First-principles data

Crystal, Space group, System, Method, Result
orthorhombic NiGe, #62, "(100) facet, 5.3-Å-thick slab", DFT-PBEsol, electronic density of states near the Fermi level (within about 0.2 eV) 0.524 states/eV per atom
PdNiGe₂ (palladium nickel germanide), #11, "(010) facet, 5.3-Å-thick slab", PET-OMat-S (machine-learned potential), E_surf 1.09 J m⁻²
AgAuTe (silver gold telluride), #63, "(100) facet, 6.6-Å-thick slab", DFT-PBEsol, E_surf 0.25 J m⁻²
Sc₃GaAl₄N₈ (scandium gallium aluminum nitride), #166, "neutral N-site vacancy (V_N) (next to 3 Al and 3 Sc), 32 atoms/cell", DFT-PBE, mean outward NN displacement Δr around the defect 0.051 angstrom; maximum host-atom displacement Δr_max 0.074 angstrom